DFT results

InSbO₃ in Pnma / r²SCAN+rVV10 / calculated Eg (direct): 1.92 eV
Th₂BeSi in Pmmm / r2SCAN / net magnetic moment μ: 0.00 Bohr magnetons per atom